CsTlK2S2 [Pmn21] | r²SCAN | mean interatomic distance between thallium and its 13 nearest neighbouring atoms: 3.760 Å